Simulation summary

TiZrGe2Te2 [P4mm] was studied in r²SCAN+rVV10, where its layer thickness z_max − z_min from atomic coordinates equals 6.83 Å, its layer strain upon isolation from the bulk equals -0.6 %, its layer-to-layer distance in the crystal equals 9.59 Å and its minimum interlayer atom–atom distance equals 3.88 Å.